DFT results

r²SCAN gives Ca on Al's site next to a vacancy of N in wurtzite AlN (P63mc) (net spin 0 μB at charge 0 and 1 μB at charge -1) (remark: the carrier changes its orbital on the way; such barriers missed their lab check, and real ones can be far lower) an activation barrier for capture of an electron at charge 0, Marcus model of 0.00 eV.
LAK on r²SCAN geometries predicts that Zn2SnO4 (P4122):Si_Zn 6.25%, 1.5×10²¹ cm⁻³ (periodically repeated neutral dopants, site with 4 O neighbors and point symmetry 2, r2SCAN lattice constants of the pristine host, no SOC) (remark: not checked against measurements; another form is close in energy, and other methods may prefer it) has an EF − EC (rigid-band approximation, undoped host at the same electron concentration) of 1.902 eV and a density of states at the Fermi energy for a rigid-band model of the pristine host with equal electron density of 3.5e+21 per eV per cm³.
RPBE gives interstitial B at the coincidence interface of IrAl(110) with Ta-terminated WC-type TaN(0001) (one solute atom per 1.14 nm², matched at 9:16 surface cells, rotated by 5.9°, TaN strained by -0.4% and -4.2%) (remark: the same calculation in r2SCAN missed its lab check; an idealized interface, with no sites tried inside the TaN; the conductor would break within itself first) a Rice-Wang strengthening energy per solute atom (positive = strengthening, negative = embrittling), solute remaining on the IrAl surface of 0.12 eV.
r²SCAN predicts that cubic indium monoarsenide (InAs) (F-43m) ([100] tensile test at a constant confining pressure of 8 GPa, other stresses relaxed, stress and strain measured from the hydrostatically compressed state) (remark: not checked against measurements; an upper bound; only a few wavevectors were tested) has an ideal strength (true stress, limited by elastic instability) of 12.4 GPa and a relative elongation ΔL/L0 at the first loss of stability of 17.5 %.
r²SCAN gives interstitial Li atom at the Ga-type core of a perfect 60-degree dislocation in cubic gallium monoarsenide (GaAs) (F-43m) (Burgers vector 1/2⟨110⟩, line along ⟨110⟩, glide plane (111), core structure: glide set, with a 5/7 ring and a single period, one defect per 16.0 Å of line) (remark: this method missed its lab check in Si; includes the potential of a charged line, which depends on the cell) a segregation energy to the dislocation with EF at VBM + 0.16 eV, sign chosen so that positive means attraction of 0.05 eV and a segregation energy to the dislocation with EF at VBM + 0.72 eV, sign chosen so that positive means attraction of 0.38 eV.
HSE06 ΔSCF on r²SCAN+rVV10 geometries gives an F atom (in C5HF6O2; bonded to C; one of 5 alike) of reacted hexafluoroacetylacetone (enol) (split into C5HF6O2 (on Y) and H (on O)) on bixbyite Y2O3 exposing an adsorbate-free (111) plane (θ = 0.52 nm⁻²) (remark: not checked against measurements; other products may be lower) a core-level F 1s binding-energy shift (relative to F bonded to C in gaseous Hhfac, a weighted mean over 6 such atoms) of -0.29 eV.
r²SCAN+rVV10 gives the reaction N-InMe2* + N2H4 → N-InMe(NHNH2)* + CH4 (co-reactant's ligand exchange; following N-H* + InMe3 → N-InMe2* + CH4; the grafted In is bonded to one N and two NH2 of the surface) on β-Si3N4(0001) terminated with 6.0 NH2 and 6.0 NH groups per nm² (slab area 1.50 nm² per cell) an E_HOMO − E_vac of the slab before the reaction step of -4.64 eV, a vacuum-aligned lowest empty level of the slab before the surface reaction of -0.91 eV and an outward dipole change Δμ per cell (TS − initial surface) of -0.09 e Å.
PBEsol on HSE06 geometries predicts that a Rh_i center in gallium mononitride (GaN) (charge +1, spin 1, about C3v symmetry, nucleus: Ga with 4 N at 1.94 to 1.96 Å, 3.95 Å from the atom with the most spin, mean of 3 alike) has a ⁶⁹Ga quadrupole coupling constant of 7.08 MHz and an atomic spin population (Voronoi partitioning) of 0.013 electrons.
RPBE gives intergranular diffusion of silver along the Σ5(310)[001] symmetrical tilt boundary of bcc molybdenum (remark: the same calculation in r2SCAN missed its lab check) a relative energy of substitutional Ag, referenced to the most stable Ag state there of 0.00 eV and a ΔE of the Ag interstitial or interstitialcy vs. the most stable Ag configuration there of 1.73 eV.
optB88-vdW//rev-vdW-DF2 gives Mo(PF3)6* → Mo(PF3)5* + PF3* on the Mo/N-terminated β-Mo2N(001) surface (remark: the same calculation in rev-vdW-DF2 missed its lab check; a lower path, on which other bonds change too, may exist; only an estimate, as no saddle converged; further bonds break past the saddle) a reaction barrier measured from the adsorbed reactant of 0.66 eV and a transition-state energy relative to the gas-phase reactant of -0.16 eV.
PBE0-D3(BJ) on r²SCAN+rVV10 geometries gives one triplet O2 molecule in amorphous silicon nitride with excess silicon and 13 at.% incorporated H (SiN:H, simulated as Si52N56H16) (min.-energy site, 1 cell, d(center–nearest atom) = 2.04 Å in pristine glass, min. contact d(O···H) = 2.13 Å) (remark: not checked against measurements; the glass is a bond-switching model; the search can miss sites where the gas takes an electron or reacts) a binding energy of the dissolved species in the host (free gas as zero, negative if bound) of 0.15 eV.
r²SCAN on r²SCAN+rVV10 geometries predicts that a substrate-free HfO2 film with a thickness of 8 cation layers, cut parallel to the (011) plane of the polar Pca21 crystal (polarized along c, with F⁻ adsorbates on the positive surface and fluorine substituted for oxygen on the negative, each at a coverage of 1 per 37 Å²) (remark: not checked against measurements; the bare film is only metastable) has a total-energy change from the pristine slab per charge pair introduced at the surfaces, with HF as reactant and H2O as product (negative = exothermic) of -4.040 eV.
r²SCAN molecular dynamics gives the recoil ejection of Mo from the surface of monolayer of MoS2, then modified (S replaced by O: 2.9 per nm²) (kick along the outward normal to the Mo atom, which has 4 Mo-S and 2 Mo-O bonds to the surface and lies 1.66 Å below the highest atom, 1.40 nm² cell at 0 K, one trajectory after a recoil of 19.8 eV) a normal kinetic energy of the Mo atom at 81.66 fs of 3.56 eV, a normal kinetic energy of the Mo atom at 105.66 fs of 1.83 eV, a normal kinetic energy of the Mo atom at 133.37 fs of 1.28 eV, a normal kinetic energy of the Mo atom at 165.19 fs of 0.94 eV and a normal kinetic energy of the Mo atom at 204.19 fs of 0.73 eV.
PBEsol ΔSCF on HSE06 geometries predicts that a Hf atom (bonded to 6 O at 2.11 to 2.23 Å and 1 F at 2.11 Å; bonded to the added F; 5.2 Å into the amorphous HfO2 from the interface) at an O vacancy with added F (charge +1; 5.5 Å into the amorphous HfO2 from the interface) in a stack of amorphous HfO2 on amorphous In2O3 (remark: atoms' shifts narrowly missed their lab check; one small model of the interface; the frozen core made Hf's shifts 21% too large in test molecules) has an EB(Hf 4f, with defect) − EB(Hf 4f, same atom without defect) of 0.53 eV, an initial-state term of ΔEB(Hf 4f) relative to the same atom in the defect-free model of 0.53 eV and a final-state contribution to the Hf 4f core-level shift relative to the same atom without the defect of 0.00 eV.
r²SCAN ΔSCF on r²SCAN+rVV10 geometries gives an F atom (bonded to S; F-S 1.57 Å; one of 2 alike) of intact adsorbed SF4 on 0.25 ML O(fcc)/Ir(111)-(2×2) (θ = 0.98 nm⁻²) (remark: not checked against measurements; at best metastable, as a reacted form is lower) a ΔEB(F 1s) + Φ(adsorbate-free surface), relative to gaseous SF4 F bonded to S at 1.56 Å of -3.13 eV, an initial-state part of the F 1s shift (relative to F bonded to S in gaseous SF4, F-S 1.56 Å, after adding the adsorbate-free surface's work function) of -0.08 eV and a final-state (screening) part of the F 1s shift (relative to F bonded to S in gaseous SF4, F-S 1.56 Å, after adding the adsorbate-free surface's work function) of -3.05 eV.
PBEsol gives wurtzite GaN containing 33.3 at.% lutetium relative to total cations (biaxially strained (-1%) (0001) film, single Ga32Lu16N48 SQS, coherent polarization reversal through the layered hexagonal phase) (remark: not checked against measurements) an activation barrier for ferroelectric switching of 375.4 meV per formula unit, a reaction energy of polarization switching, E_final − E_initial, without dopant rearrangement of 1.6 meV per formula unit and a Psp (half the switching charge along c) of 116.8 μC/cm².